Task: estimate the r2SCAN result for Mg1 O4 Rb2 Si1 in I-4.
Answer: high-frequency relative permittivity 2.63, lowest optical phonon frequency at Γ 57 cm^-1, ω_max(Γ) with LO–TO splitting 993 cm^-1 and mean polar phonon frequency 84 cm^-1

Task: estimate the r2SCAN result for Hg1 I2 O6 in P21/c.
Answer: high-frequency relative permittivity 4.83

Q: What does PBEsol give for Li3Sc(BO3)2 in P-1?
A: The high-frequency relative permittivity is 3.23, the lowest optical phonon frequency at Γ is 71 cm^-1 and the ω_max(Γ) with LO–TO splitting is 1381 cm^-1.

Q: What does LDA give for K2 O13 W4 in P6?
A: The high-frequency relative permittivity is 5.15, the lowest optical phonon frequency at Γ is 36 cm^-1, the ω_max(Γ) with LO–TO splitting is 993 cm^-1 and the mean polar phonon frequency is 98 cm^-1.

Q: What does HSE06 give for Bi1 F6 Na1 Tl2 in Fm-3m?
A: The high-frequency relative permittivity is 2.72, the lowest optical phonon frequency at Γ is -76 cm^-1 and the ω_max(Γ) with LO–TO splitting is 467 cm^-1.

Q: What does HSE06 give for In2SiF6 in Fm-3m?
A: The high-frequency relative permittivity is 2.59, the lowest optical phonon frequency at Γ is 23 cm^-1 and the ω_max(Γ) with LO–TO splitting is 766 cm^-1.

Task: estimate the r2SCAN result for Ba2 Nb3 O12 V1 in P1.
Answer: high-frequency relative permittivity 4.81, lowest optical phonon frequency at Γ 57 cm^-1, ω_max(Γ) with LO–TO splitting 928 cm^-1 and mean polar phonon frequency 103 cm^-1

Q: What does r2SCAN give for K1 S8 Sb5 in Pc?
A: The high-frequency relative permittivity is 8.47.